## InGaZnO4 (amorphous), O atom (bonded to 1 In, 1 Ga and 1 Zn; 3.90 Å from the defect) at interstitial H (charge +1; as a hydroxyl; nearest metals Ga at 2.3 Å, In at 2.7 Å, In at 2.8 Å, Ga at 2.8 Å and In at 3.0 Å)
r2SCAN results
remark: not checked against measurements; a learned potential made the glass; without the cell's charged background, about 0.2 eV higher per unit of positive charge; with the core hole its sign may differ
initial-state oxygen 1s core-electron binding energy minus its mean value in the film without defects: 0.16 eV
O 1s BE shift (initial state only, same atom, defective minus pristine): 0.16 eV